First-principles data

Formula & Symmetry & Case & Method & Result \\
\hline
Co₂Ni₂Si₇W & R3m & +1% (0001) biaxial strain & r2SCAN+rVV10 & volume per atom 13.2 Å³ per atom \\
W4CS & I-4m2 & - & LAK & density of states within about 0.2 eV of the Fermi energy 0.542 states/eV per atom \\